r²SCAN and r²SCAN+rVV10 gives Al2BiSb (No. 122) (remark: signs depend on the cell's orientation) an ionic part of the EO coefficient r41 of -0.85 pm/V and an ionic part of the EO coefficient r63 of -0.91 pm/V.
r²SCAN+U gives ZnNiPt2O6 (No. 65) (600 K) an a-axis lattice thermal conductivity of a single 100 nm grain of 5.7 W/m-K, a single-grain lattice thermal conductivity κl (b axis, 100 nm grain) of 4.9 W/m-K and a c-axis lattice thermal conductivity of a single 100 nm grain of 9.5 W/m-K.